Calculated properties

| Formula | Space group | System | Method | Remark | Result |
|---|---|---|---|---|---|
| Ag<sub>2</sub>HgO<sub>2</sub> | No. 96 | H<sub>i</sub> | r2SCAN, against HSE06's band edges | - | H<sub>i</sub> acceptor level above the VBM 1.38 eV |
| Mg<sub>3</sub>Pd<sub>2</sub>Au<sub>2</sub> | No. 139 | (107) facet | r²SCAN | - | E<sub>surf</sub> 1.12 J/m² |
| Ba<sub>2</sub>CdAs<sub>2</sub> | No. 72 | - | r²SCAN | - | enthalpy of formation -1.12 eV per atom |
| LiSbTeO6 | P312 | - | optB86b-vdW | - | mass density 5.27 g/cc; E<sub>compound</sub> − E<sub>competing</sub> phases -8 meV atom⁻¹ |
| SmPt₂B₂C | I4/mmm | compare: mixture | RPBE | 4f levels left out | V<sub>RPBE</sub> 13.45 A^3/atom; energy of formation E<sub>f</sub> at the RPBE level -0.607 eV per atom |
| SiO2: α-quartz with 1 N and 1 O added, structure 7f287e | - | - | PBEsol | - | ΔE vs. initial structure -0.73 eV |
| FeRuP | Pnma | - | r²SCAN | - | enthalpy of formation -0.39 eV per atom |
| CeRh3B2 | P6/mmm | - | r²SCAN | - | enthalpy of formation -0.76 eV per atom |
| Ta<sub>3</sub>Sn | No. 223 | - | r²SCAN | - | magnetic moment 0.00 μB per atom |
| MgZn<sub>3</sub>Se<sub>4</sub> on +0.32%-strained Ga<sub>3</sub>InAs<sub>4</sub> (cation first) | - | - | GGA-PBEsol | - | strain magnitude in the barrier 1.33 % |
| antifluorite sodium monosulfide | - | ion: Na, by: vacancy, directions: 1 | r2SCAN (on a learned potential's structures, which DFT didn't relax again where its forces were small, with any size correction from that potential's own relaxations) | - | sodium vacancy migration energy 0.32 eV |
| perovskite KMgF3 | Pm-3m | - | TASK | - | calculated TASK lowest direct band gap minus fundamental band gap 0.30 eV |